Simulation summary

trigonal BiSeI (P3m1) was studied in DD-RSH-CAM with spin-orbit coupling, where its calculated bandgap energy equals 0.9 eV. As measured, BiSeI (Pnma) has an optical gap of 1.28 eV (optical absorption).

(NO2)ClO4 (C2/c) was studied in r2SCAN+D4, where its ΔH_f equals 0.0 eV atom⁻¹. Experimentally, (NO2)ClO4 (C2/c) has a formation enthalpy of 37 kJ/mol, or 0.0479 eV/atom (solid).

Within r2SCAN+U+rVV10, orthorhombic LiCr₃O₈ (lithium chromium oxide) (Pnnm) is found to have a ΔH_f of -1.9 eV atom⁻¹.

Within r2SCAN+rVV10, monoclinic Rb₂UBr₆ (rubidium uranium bromide) (C2/m) is found to have a largest atom-resolved magnetic moment of 1.94 Bohr magnetons and a magnetisation μ_0M of 0.00 T.